First-principles data

With r2SCAN, we obtain for an O atom (bonded to 1 Ga and 3 Zn; 3.12 Å from the defect) at interstitial H (charge +1; as a hydroxyl; nearest metals Zn at 2.5 Å, Zn at 2.7 Å, Zn at 2.8 Å, Ga at 2.8 Å and Ga at 3.1 Å) in amorphous ternary oxide containing gallium and zinc in a mole ratio of 1 to 2 (remark: such values missed their lab check; a learned potential made the glass; includes a lasting rearrangement of the glass) an electric quadrupole coupling constant C_Q of the O-17 nucleus of -3.33 MHz and an EFG asymmetry parameter η of 0.34. Calculations on an O atom (bonded to 2 In, 1 Ga and 1 Zn; 3.13 Å from the defect) at an O vacancy holding one H (charge -1; as H on metal; the missing O was bonded to 3 In and 1 Ga; nearest metals Ga at 1.6 Å, In at 2.2 Å, In at 2.4 Å, In at 2.5 Å and Ga at 3.4 Å) in amorphous In-Ga-Zn oxide (In:Ga:Zn = 2:1:2) with LAK on r2SCAN geometries (remark: such values missed their lab check; a learned potential made the glass; the structure isn't a minimum in HSE06; it may ionize in a larger cell; metals trap two of the electrons, and in HSE06 such forms are almost never as stable as charge +1) yield an electric quadrupole coupling constant C_Q of the O-17 nucleus of -2.68 MHz. With LAK on r2SCAN geometries, we obtain for an O atom (bonded to 1 In, 2 Ga and 1 Zn; 3.14 Å from the defect) at an O vacancy holding two H (charge +2; as one H on metal and a hydroxyl; the missing O was bonded to 2 In and 1 Zn; nearest metals In at 1.9 Å, Zn at 2.3 Å, In at 2.6 Å, Ga at 2.9 Å and Ga at 3.3 Å) in amorphous indium gallium zinc oxide with an atomic ratio of In:Ga:Zn = 3:2:1 (remark: such values missed their lab check; a learned potential made the glass) an electric quadrupole coupling constant C_Q of the O-17 nucleus of -2.48 MHz. Calculations on an O atom (bonded to 2 In and 2 Zn; 3.36 Å from the defect) at an O vacancy (charge +2; the missing O was bonded to 2 In and 2 Zn; nearest metals Zn at 2.3 Å, In at 2.6 Å, Zn at 2.8 Å, In at 2.8 Å and Ga at 3.1 Å) in amorphous In-Ga-Zn oxide (In:Ga:Zn = 5:1:3) with r2SCAN (remark: such values missed their lab check; a learned potential made the glass; includes a lasting rearrangement of the glass) yield an electric quadrupole coupling constant C_Q of the O-17 nucleus of 2.60 MHz and an EFG asymmetry parameter η of 0.47. Calculations on an O atom (bonded to 1 In and 2 Ga at 1.81 to 2.18 Å) in amorphous In-Ga-Zn oxide (In:Ga:Zn = 1:3:2) (defect-free, quenched sample 4) with r2SCAN with semicore states (remark: such values missed their lab check; a learned potential made the glass) yield an electric quadrupole coupling constant C_Q of the O-17 nucleus of 5.39 MHz. With HSE06 on r2SCAN geometries, we obtain for an O atom (bonded to 1 In, 2 Ga and 1 Zn; 2.90 Å from the defect) at an O vacancy (charge +2; the missing O was bonded to 1 In, 1 Ga and 1 Zn; nearest metals Zn at 2.3 Å, Zn at 2.8 Å, Ga at 3.0 Å, Ga at 3.0 Å and In at 3.2 Å) in non-crystalline InGaZnO4 formed by cooling at 3 kelvin per picosecond (remark: such values missed their lab check; a learned potential made the glass; the sign means little, as η is near 1) an electric quadrupole coupling constant C_Q of the O-17 nucleus of -2.89 MHz. With r2SCAN, we obtain for an O atom (bonded to 1 Ga and 2 Zn; 3.05 Å from the defect) at an O vacancy (charge +2; the missing O was bonded to 1 Ga and 2 Zn; nearest metals Zn at 1.9 Å, Ga at 2.4 Å, Zn at 2.5 Å, Ga at 2.8 Å and Zn at 3.6 Å) in amorphous indium gallium zinc oxide with an atomic ratio of In:Ga:Zn = 1:3:6 (remark: such values missed their lab check; a learned potential made the glass) an electric quadrupole coupling constant C_Q of the O-17 nucleus of -5.87 MHz and an EFG asymmetry parameter η of 0.61. With LAK on r2SCAN geometries, we obtain for an O atom (bonded to 2 In and 1 Zn; 3.75 Å from the defect) at interstitial H (charge -1; as H on metal; nearest metals In at 1.9 Å, In at 2.0 Å, In at 2.2 Å, Zn at 2.9 Å and In at 3.5 Å) in amorphous In-Ga-Zn oxide (In:Ga:Zn = 5:1:6) (remark: such values missed their lab check; a learned potential made the glass; usually not the lowest form at this charge; includes a lasting rearrangement of the glass) an electric quadrupole coupling constant C_Q of the O-17 nucleus of 2.47 MHz. Calculations on an O atom (bonded to 1 In, 1 Ga and 1 Zn at 1.83 to 2.07 Å) in amorphous indium gallium zinc oxide with an atomic ratio of In:Ga:Zn = 1:2:1 (non-defective cell, melt-quench realization 1) with r2SCAN (remark: such values missed their lab check; a learned potential made the glass) yield an electric quadrupole coupling constant C_Q of the O-17 nucleus of 4.40 MHz and an EFG asymmetry parameter η of 0.73. Calculations on an O atom (bonded to 2 In, 1 Ga and 1 Zn at 1.85 to 2.33 Å) in amorphous In-Ga-Zn oxide (In:Ga:Zn = 2:1:1) (defect-free, quenched sample 2) with r2SCAN with semicore states (remark: such values missed their lab check; a learned potential made the glass) yield an electric quadrupole coupling constant C_Q of the O-17 nucleus of -2.63 MHz. With HSE06 on r2SCAN geometries, we obtain for an O atom (bonded to 4 Zn at 1.91 to 2.02 Å) (the higher in coupling of 2 such) in amorphous ternary oxide containing gallium and zinc in a mole ratio of 1 to 5 (non-defective cell, melt-quench realization 2) (remark: such values missed their lab check; a learned potential made the glass) an electric quadrupole coupling constant C_Q of the O-17 nucleus of -1.65 MHz. With r2SCAN, we obtain for an O atom (bonded to 1 In, 1 Ga and 1 Zn; 3.66 Å from the defect) at interstitial H (charge +1; as a hydroxyl; nearest metals Ga at 2.4 Å, Zn at 2.5 Å, Ga at 3.2 Å, In at 3.3 Å and In at 3.6 Å) in amorphous indium gallium zinc oxide with an atomic ratio of In:Ga:Zn = 1:1:2 (remark: such values missed their lab check; a learned potential made the glass) an electric quadrupole coupling constant C_Q of the O-17 nucleus of 4.19 MHz and an EFG asymmetry parameter η of 0.40. With r2SCAN with semicore states, we obtain for an O atom (bonded to 2 Ga and 1 Zn at 1.83 to 2.00 Å) (the higher in coupling of 2 such) in amorphous ternary oxide containing gallium and zinc in a mole ratio of 1 to 1 (non-defective cell, melt-quench realization 1) (remark: such values missed their lab check; a learned potential made the glass) an electric quadrupole coupling constant C_Q of the O-17 nucleus of 5.87 MHz. With r2SCAN, we obtain for an O atom (bonded to 4 In at 2.09 to 2.29 Å) in amorphous In2O3 (defect-free, quenched sample 4) (remark: such values missed their lab check; a learned potential made the glass) an electric quadrupole coupling constant C_Q of the O-17 nucleus of 1.56 MHz and an EFG asymmetry parameter η of 0.30. Calculations on an O atom (bonded to 3 Ga and 1 Zn; to 2 Ga and 1 Zn without the defect; 3.29 Å from the defect) at interstitial H (charge -1; as a hydroxyl; nearest metals Ga at 2.4 Å, Zn at 2.4 Å, Ga at 2.7 Å, Ga at 2.9 Å and Ga at 2.9 Å) in amorphous ternary oxide containing gallium and zinc in a mole ratio of 2 to 1 with r2SCAN (remark: such values missed their lab check; a learned potential made the glass; metals trap two of the electrons, and in HSE06 such forms are almost never as stable as charge +1; includes a lasting rearrangement of the glass) yield an electric quadrupole coupling constant C_Q of the O-17 nucleus of 2.34 MHz and an EFG asymmetry parameter η of 0.16. Calculations on an O atom (bonded to 3 In and 1 Zn; 3.46 Å from the defect) at an O vacancy (charge 0; the missing O was bonded to 3 In; nearest metals In at 1.6 Å, In at 2.0 Å, In at 2.2 Å, Ga at 3.0 Å and Zn at 3.2 Å) in amorphous indium gallium zinc oxide with an atomic ratio of In:Ga:Zn = 4:2:3 with LAK on r2SCAN geometries (remark: such values missed their lab check; a learned potential made the glass) yield an electric quadrupole coupling constant C_Q of the O-17 nucleus of -3.98 MHz. Calculations on an O atom (bonded to 3 In and 1 Ga at 2.13 to 2.38 Å) in amorphous In-Ga-Zn oxide (In:Ga:Zn = 3:1:2) (defect-free, quenched sample 2) with r2SCAN with semicore states (remark: such values missed their lab check; a learned potential made the glass) yield an electric quadrupole coupling constant C_Q of the O-17 nucleus of 3.41 MHz. With HSE06 on r2SCAN geometries, we obtain for an O atom (bonded to 2 In and 1 Ga; 3.55 Å from the defect) at interstitial H (charge +1; as a hydroxyl; nearest metals In at 2.6 Å, Ga at 2.8 Å, In at 2.8 Å, Ga at 3.0 Å and Ga at 3.0 Å) in amorphous ternary oxide containing indium and gallium in a mole ratio of 1 to 1 (remark: such values missed their lab check; a learned potential made the glass) an electric quadrupole coupling constant C_Q of the O-17 nucleus of 5.21 MHz. With r2SCAN, we obtain for an O atom (bonded to 3 Ga at 1.84 to 1.97 Å) in amorphous ternary oxide containing indium and gallium in a mole ratio of 1 to 5 (non-defective cell, melt-quench realization 1) (remark: such values missed their lab check; a learned potential made the glass) an electric quadrupole coupling constant C_Q of the O-17 nucleus of 4.73 MHz and an EFG asymmetry parameter η of 0.36. With r2SCAN, we obtain for an O atom (bonded to 2 In and 2 Zn; 3.13 Å from the defect) at interstitial H (charge -1; as H on metal; nearest metals Zn at 1.8 Å, Zn at 1.9 Å, In at 2.1 Å, Zn at 2.9 Å and Zn at 3.0 Å) in amorphous ternary oxide containing indium and zinc in a mole ratio of 1 to 3 (remark: such values missed their lab check; a learned potential made the glass; usually not the lowest form at this charge) an electric quadrupole coupling constant C_Q of the O-17 nucleus of -1.55 MHz and an EFG asymmetry parameter η of 0.71. With r2SCAN with semicore states, we obtain for an O atom (bonded to 3 In at 2.09 to 2.17 Å) in amorphous In-Ga oxide (In:Ga = 2:1) (defect-free, quenched sample 1) (remark: such values missed their lab check; a learned potential made the glass) an electric quadrupole coupling constant C_Q of the O-17 nucleus of 3.79 MHz. Calculations on an O atom (bonded to 2 In and 1 Zn; to 2 In, 1 Ga and 1 Zn without the defect; 3.93 Å from the defect) at an O vacancy holding one H (charge -1; as H on metal; the missing O was bonded to 3 Ga; nearest metals Ga at 1.8 Å, Ga at 2.0 Å, Ga at 2.3 Å, In at 2.8 Å and Ga at 2.9 Å) in amorphous indium gallium zinc oxide with an atomic ratio of In:Ga:Zn = 1:4:1 with r2SCAN (remark: such values missed their lab check; a learned potential made the glass; metals trap two of the electrons, and in HSE06 such forms are almost never as stable as charge +1; includes a lasting rearrangement of the glass) yield an electric quadrupole coupling constant C_Q of the O-17 nucleus of 4.97 MHz and an EFG asymmetry parameter η of 0.24. With r2SCAN, we obtain for an O atom (bonded to 3 In and 1 Ga; 3.51 Å from the defect) at an O vacancy holding two H (charge 0; as two H on metals; the missing O was bonded to 3 In and 1 Zn; nearest metals In at 2.1 Å, In at 2.2 Å, Zn at 2.3 Å, In at 3.1 Å and In at 3.2 Å) in amorphous indium gallium zinc oxide with an atomic ratio of In:Ga:Zn = 10:1:1 (remark: such values missed their lab check; a learned potential made the glass) an electric quadrupole coupling constant C_Q of the O-17 nucleus of -2.08 MHz and an EFG asymmetry parameter η of 0.27. Calculations on an O atom (bonded to 3 In and 1 Zn; 3.89 Å from the defect) at interstitial H (charge -1; as H on metal; nearest metals In at 1.8 Å, In at 2.2 Å, Ga at 2.6 Å, In at 2.8 Å and In at 3.4 Å) in amorphous indium gallium zinc oxide with an atomic ratio of In:Ga:Zn = 3:1:1 with LAK on r2SCAN geometries (remark: such values missed their lab check; a learned potential made the glass; usually not the lowest form at this charge; includes a lasting rearrangement of the glass) yield an electric quadrupole coupling constant C_Q of the O-17 nucleus of 3.35 MHz.